DFT results

* alpha-quartz SiO2 (P3221), Mg on Si's site, net spin 0 μB at charge 0 and 1 μB at charge -1: DD-r²SCAN (remark: it has rearranged away from the named sites) mass-weighted structural difference ΔQ = (Σ mi ΔR_i²)^½ between charge states 0 and -1 13.73 amu^½ Å, ΔR_max between charge states 0 and -1 1.39 angstrom
* Si-I, H(i), net magnetization 1 μB (q = 0), 0 μB (q = -1), metastable geometry for q = 0: hybrid DFT (HSE06) (remark: one charge is never the lowest (negative U)) mass-weighted structural difference ΔQ = (Σ mi ΔR_i²)^½ between charge states 0 and -1 1.40 amu^½ Å, ΔR_max between charge states 0 and -1 0.25 angstrom
* baddeleyite-type HfO2, C(i), net magnetization 0 μB (q = 0), 1 μB (q = -1), metastable geometry for q = -1: HISS (remark: one charge is never the lowest (negative U)) mass-weighted structural difference ΔQ = (Σ mi ΔR_i²)^½ between charge states 0 and -1 4.21 amu^½ Å, ΔR_max between charge states 0 and -1 0.44 angstrom
* beta-Si3N4 (P63/m), Ir on Si's site, net spin 0 μB at charge +1 and 1 μB at charge 0: hybrid DFT (HSE06) mass-weighted structural difference ΔQ = (Σ mi ΔR_i²)^½ between charge states +1 and 0 1.78 amu^½ Å, ΔR_max between charge states +1 and 0 0.13 angstrom